Q: What does TASK give for SrAlGaTe4 (space group I222)?
A: The conduction-band effective mass is 0.30 m₀.

Task: estimate the rev-vdW-DF2 result for B2NP (space group P-4m2, no. 115) (+2.4% equibiaxial strain in (001)).
Answer: conduction-band effective mass 0.31 m₀

Task: estimate the DFT-PBEsol result for CdHg2Zn2Te5 (space group I-4m2, no. 119) (remark: doubtful: the gap is so narrow that the bands may be inverted).
Answer: conduction-band effective mass 0.02 m₀

Q: What does PBEsol+D3 give for Cu2C4N2H4IBr (space group P1, no. 1) (remark: doubtful)?
A: The conduction-band effective mass is 2.25 m₀.

Task: estimate the TM result for wolframite-type magnesium molybdate (space group P2/c, no. 13).
Answer: conduction-band effective mass 1.66 m₀

Q: What does DFT (LDA) give for Mg2Pb3S4Se (space group R3m, no. 160)?
A: The conduction-band effective mass is 0.54 m₀.

Q: What does DFT-PBEsol give for Y2Sc2AlN5 (space group Immm, no. 71) (remark: doubtful: the gap is so narrow that the bands may be inverted)?
A: The conduction-band effective mass is 0.25 m₀.

Q: What does r²SCAN+rVV10 give for CsRbH4As2 (space group Pm, no. 6)?
A: The conduction-band effective mass is 0.61 m₀.

Task: estimate the DFT-PBEsol result for VInBiF6 (space group P3, no. 143) (remark: doubtful: the gap is so narrow that the bands may be inverted).
Answer: conduction-band effective mass 0.96 m₀

Q: What does DFT-PBEsol give for Rb2YScSe4 (space group P2/m) (remark: doubtful)?
A: The conduction-band effective mass is 0.59 m₀.

Q: What does DFT-PBEsol give for Al7P5As2 (space group R3m, no. 160)?
A: The conduction-band effective mass is 0.32 m₀.

Task: estimate the r²SCAN+D3(BJ) result for MgBi2O6 (space group C2/m, no. 12).
Answer: conduction-band effective mass 0.22 m₀

Q: What does rVV10 give for CaAgSeBr (space group R-3m, no. 166)?
A: The conduction-band effective mass is 0.28 m₀.

Task: estimate the LDA (VWN) result for cubic perovskite CsHgF3 (-1.2% equibiaxial strain in (111)).
Answer: conduction-band effective mass 0.31 m₀

Q: What does DFT-r2SCAN give for MgGeO3 (space group C2/m)?
A: The conduction-band effective mass is 0.36 m₀.

Task: estimate the DFT-r2SCAN result for Cs3VO2S2 (space group Imm2, no. 44) (remark: doubtful: it relaxed to a cell whose proportions differ from the given one's by over 8%).
Answer: conduction-band effective mass 2.42 m₀